{"compound": "monoclinic ZrRuGe2Si2", "space_group": "C2", "system": "uniaxial [010] strain of -3%", "method": "DFT (PBEsol)", "largest Zr–ligand distance in the first coordination shell [Å]": 2.775, "mean lateral strain ε_lat [%]": 0.913}
{"compound": "monoclinic ordered Zr0.5Ti0.5O2", "space_group": "P2/c", "system": "ε_biax = +1% in the (010) plane", "method": "DFT (PBEsol)", "largest Zr–ligand distance in the first coordination shell [Å]": 2.116, "out-of-plane strain normal to (010) [%]": -1.199}